Simulation summary

Within r2SCAN+rVV10, BH3 adsorbed on hydroxylated monoclinic ZrO2(-111), with 4.5 bridging OH per nm² (coverage 0.75 per nm², intact) (remark: not checked against measurements; counts from the monomer, though the vapour can be largely dimers; a bond of the surface opens) is found to have an adsorption energy, defined as E(adsorbate/surface) − E(surface) − E(free adsorbate) of -2.23 eV.

gaseous SH(NMe2) (name: (dimethylamido)hydridosulfur) was studied in ωB97X-D3(BJ), where its net atomic charge of sulfur in the Hirshfeld scheme equals 0.00 e, its Hirshfeld charge of the lone H atom attached to the central S atom equals 0.04 e and its Hirshfeld charge on the NMe2 ligand equals -0.04 e.

Within ωB97X-D3(BJ), gaseous Si(vinyl)3 (name: trivinylsilicon) is found to have a centre-to-ligand Si–C distance of 1.847 Å and a ∠C–Si–C of 114 deg.

Within r2SCAN+rVV10, the reaction SiMe2(NMe2)2 → SiMe2(NMe2)* + NMe2* (SiMe2(NMe2)2 = bis(dimethylamino)dimethylsilane) on bare TiN(100) (1.16 nm² cell) is found to have a dTS(Si–N) of the bond cleaved in the reaction of 2.28 Å, a TS imaginary frequency (lower bound) of 89 cm⁻¹ and a ZPE(TS) − ZPE(separated reactants) of 0.08 eV.

An O atom (bonded to 2 Ga and 1 Zn; 2.23 Å from the defect) at interstitial H (charge -1; as H on metal; nearest metals Zn at 1.8 Å, In at 1.8 Å, Ga at 2.5 Å, Ga at 3.1 Å and In at 3.2 Å) in amorphous In-Ga-Zn-O (In:Ga:Zn = 2:2:1) was studied in LAK on r2SCAN geometries (remark: such values missed their lab check; a learned potential made the glass; usually not the lowest form at this charge), where its ¹⁷O quadrupole coupling constant (C_Q) equals 5.27 MHz.

Cr-for-Zr substitution in a freestanding 1T-phase ZrS2 monolayer was studied in dielectric-dependent range-separated hybrid r2SCAN, where its favored charge state with the Fermi energy at the gap centre equals -1 e, its q_max (stable charge states) equals 1 e and its lowest thermodynamically stable charge state equals -1 e.

Within DD-RSH-CAM, substitutional Ca on the Ga site (CaGa) in beta-gallium sesquioxide (4i site, CN = 6 (O), mean d = 2.00 Å) (remark: a lower state may be missing; the host's gap may be too wide; this method missed its lab check) is found to have a (−/0) thermodynamic transition level above the valence band edge of 1.92 eV and a (−/0) thermodynamic transition level below the conduction band edge of 3.82 eV.

Within ωB97M-V/SMD//B3LYP-D4, the second transition state in the aqueous cleavage of the Si-N bond of Si(OH)3-N(SiH3)2 (a cluster model of silicon nitride) by water (helped by ethylenediamine) (3 further explicit waters, etchant at 1 mol/L, associative path; at this point: H transfer) is found to have a Si(central)–N(leaving) Wiberg index of 0.43, an IAO charge on the central Si atom of 1.82 e and a charge of the departing N atom in the intrinsic atomic orbital basis of -1.20 e.

A Ga atom (bonded to 5 O; 2.60 Å from the defect) at interstitial H (charge +1; as a hydroxyl; nearest metals Ga at 2.3 Å, Zn at 2.5 Å, Zn at 2.6 Å, Ga at 2.6 Å and Zn at 2.8 Å) in amorphous phase of InGaZnO4 (270 K/ps quench) was studied in HSE06 on r2SCAN geometries (remark: such values missed their lab check; a learned potential made the glass; includes a lasting rearrangement of the glass), where its C_Q(⁷¹Ga) equals 13.6 MHz.

one Hf atom on a substrate-free 1T-PtS2 single layer with an isolated S vacancy in the upper atomic plane of S was studied in HSE06+rVV10 on r2SCAN+rVV10 geometries (remark: not checked against measurements; a trap on the path costs more to leave; from below, a trap on the path costs more to leave; assumes that the spin changes freely), where its penetration barrier from above, relative to the landing site equals 3.07 eV and its energy barrier for penetration through the sheet from below, measured from the landing site equals 0.27 eV.

dissociative electron capture by gaseous PtF6 to give PtF5⁻ and atomic fluorine was studied in r2SCAN-D4//ωB97X-D3(BJ) (remark: not checked against measurements), where its minimum energy thermochemically required for the reaction at 0 K equals -2.29 eV.

The Ti_Cu + O_i defect complex in cubic copper (space group #225) (supercell of 108 sites, pair distance 1.82 Å, 4 shared host neighbours, O with 5 neighbouring Cu) was studied in r²SCAN, where its relaxation volume difference ΔΩ_rel (pair minus sum of isolated defects) equals -0.2 Å^3, its largest displacement among the host lattice atoms equals 0.22 Å, its q_Bader(Ti) equals 1.50 e, its minimum Ti-Cu distance equals 2.53 Å, its offset Δr(Ti) from the lattice site equals 0.09 Å and its q_Bader(O) equals -1.17 e.